First-principles data

With r2SCAN, we obtain for AlTlH4 (space group I4/mcm) (remark: doubtful: the gap is so narrow that the bands may be inverted) a harmonic mean of the directional hole effective masses of 0.389 mₑ.
With r2SCAN, we obtain for Zn2CdMg2O5 (space group Imm2) (remark: doubtful) a harmonic mean of the directional hole effective masses of 0.969 mₑ.
Calculations on AlB3N4 (space group P-4m2) (+1.5% biaxial strain in the (110) plane) with GFN1-xTB (tight binding) yield a harmonic mean of the directional hole effective masses of 1.432 mₑ, an E_strain of 5.368 meV atom⁻¹ and an average of the two in-plane principal stresses (tension taken as positive) of 7.821 GPa.
Calculations on SnAl2SrO6 (space group R32) with SCAN (remark: doubtful) yield a harmonic mean of the directional hole effective masses of 2.298 mₑ.
Calculations on rutile TiO2 (space group P4_2/mnm) (-2.4% uniaxial strain along [001], other dimensions held) with r2SCAN yield a harmonic mean of the directional hole effective masses of 3.367 mₑ, an E_strain of 10.12 meV atom⁻¹ and a stress along the uniaxial loading direction (positive for tension) of -13.32 GPa. In the lab, unstrained TiO2 (anatase, I41/amd) shows a hole mass of 0.8 m_e.
Calculations on HgPbS2 (space group P3m1) with r2SCAN yield a harmonic mean of the directional hole effective masses of 0.722 mₑ.
With revPBE, we obtain for 8H-SiC a harmonic mean of the directional hole effective masses of 0.630 mₑ. In experiments on SiC (α, P63mc), the hole mass is 1 m_e (weighted average).
With PBEsol+D3, we obtain for Al4Te2SeS (space group P3m1) a harmonic mean of the directional hole effective masses of 0.337 mₑ.